When LaLuSc2Al4O12 [C2/m] is calculated with HSE06 (remark: doubtful: it includes the strain energy of another functional's geometry), the mixing energy relative to LaScAl<sub>2</sub>O<sub>6</sub> and LuScAl<sub>2</sub>O<sub>6</sub> in the P-3m1 structure is -6.920 meV per atom.